First-principles data

compound  space group  system  method  remark  result
AgSbS  Pnma  (100) surface, 6.2 Å film  hybrid DFT (HSE06)  -  ionization potential 5.2 eV
CoLaPoO6  P312  neutral He interstitial (He_i), pure-element reservoirs, 27-atom supercell  DFT-LDA  doubtful: it includes the strain energy of another functional's geometry  formation energy 0.4 eV